Calculated properties

crystal & symmetry & functional & remark & calculated band gap [eV] \\
\hline
Tb4Ga2O9 & P21/c & HSE & 4f levels left out & 5.20 \\
AuPd$_{8}$Ge$_{2}$ & No. 12 & r²SCAN & - & 0.00 \\
nitrosonium hexafluorophosphate ((NO)(PF$_{6}$)) & No. 4 & HSE & - & 4.65 \\
HgNa$_{2}$GeS$_{4}$ & No. 121 & HSE & - & 2.25 \\
AlMgBO$_{4}$ & No. 74 & DD-RSH-CAM & - & 8.67 \\
CaTl$_{2}$Te$_{2}$ & No. 166 & HSE & - & 1.02 \\
Na$_{3}$LiMg$_{4}$Al$_{2}$P$_{6}$O$_{24}$ & No. 5 & r²SCAN & - & 5.89 \\
TaNaO$_{2}$ & No. 187 & r²SCAN & - & 1.48 \\
Mo$_{5}$Zn$_{2}$Te$_{12}$ & No. 42 & HSE & - & 1.12 \\
Au$_{3}$Zn$_{2}$CuSi$_{2}$Te$_{8}$ & No. 81 & r²SCAN & - & 0.39 \\
Zn$_{2}$GeCl$_{3}$F$_{3}$ & No. 33 & HSE & - & 5.37 \\
NiSiSe & No. 29 & DD-r2SCANH with spin-orbit coupling & - & 0.33 \\